{"formula": "gaseous Cu(nacnac)(OH2)⁻", "case": "doublet, in loosely held pieces, anion of: aqua(N,N'-dimethyl-2,4-pentanediiminato)copper", "xc": "ωB97X-D3(BJ)", "remark": "the ion is at best metastable", "shortest Cu-N distance [Å]": 1.998, "Cu-O distance [Å]": 3.621}